{"compound": "reaction Ru(C2H5)Cp(CO)* → Ru(C2H5)(CO)* + (Cp)* on Ru(10-11)", "method": "harmonic transition-state theory on r²SCAN+rVV10//rev-vdW-DF2", "remark": "the same calculation in rev-vdW-DF2 missed its lab check on barriers; a bond is so stretched that an adsorbate may be little more than its pieces; the barrier may be far too high, as the path may not begin at the reactant's lowest pose; the path may not begin at the reactant's pose", "log10 k_f(200 °C) in s⁻¹": 2.5, "log10 k_f(300 °C) in s⁻¹": 4.2, "log10 k_f(400 °C) in s⁻¹": 5.4}